Calculated properties

## Zr3Sc3Rh4In6 in Amm2, at 16 GPa
PBEsol results
density of states within about 0.4 eV of the Fermi level: 0.543 states/eV per atom

## Au5 Fe2 Si1 in #55, lattice parameters set to Fe2Rh5Si values
PBEsol results
density of states within about 0.4 eV of the Fermi level: 0.825 states/eV per atom
spin polarisation near the Fermi level: -66.90 %
largest spin moment on one atom: 2.436 μB